formula; space group; functional; remark; result
LaPdGa₂Si; I4mm; GGA-PBEsol; -; "lowest zone-center optical phonon frequency (negative if imaginary) 98.59 cm-1; ρph(300 K) in the ab plane 23.75 uOhm cm; phonon-induced electrical resistivity in the c direction at room temperature 23.01 uOhm cm; electron-phonon coupling strength λ 0.355; electronic mean free path at room temperature 9.302 nm"
CaZnGa₃; I-4m2; r²SCAN; -; lowest zone-center optical phonon frequency (negative if imaginary) 64.34 cm-1
Co; Pm-3n; HSE; doubtful: the run may have ended in a false, metastable or unconverged electronic or spin state; lowest zone-center optical phonon frequency (negative if imaginary) -593.1 cm-1
TiRu₂PtAl₂; Cmmm; GGA-PBEsol; -; lowest zone-center optical phonon frequency (negative if imaginary) 115.8 cm-1